At the HSE06 level, a nitrogen dangling bond with three Ga neighbours plus an added F atom, near the interface of Si3N4 grown on the polar faces of Al0.25Ga0.75N (1.0 Å into the Al0.25Ga0.75N from interface 2, the N face, (000-1), of Al0.25Ga0.75N against Si3N4) (remark: one site in one model; the passivant doesn't stay bonded at the defect; the defect moves or rebonds away from this site; its depth differs with its charge) shows a total spin magnetization in charge state -1 of 1 μB, a nearest-neighbour distance of the F atom (F–Si), q = -1 of 1.704 Å, an intrinsic atomic orbital (IAO) partial charge of F in charge state -1 of -0.56 e and a Hirshfeld spin moment of the N atom carrying the most spin, charge state -1 of 0.73 μB.

At the HSE06 level, an O vacancy with added H near the interface of amorphous ZrO2 on amorphous SiO2 (1.2 Å into the amorphous ZrO2 from interface 1) (remark: one site in one model) shows a total spin magnetization in charge state +1 of 0.00 μB, a nearest-neighbour distance of the H atom (H–Zr), q = +1 of 2.042 Å and an intrinsic atomic orbital (IAO) partial charge of H in charge state +1 of -0.34 e.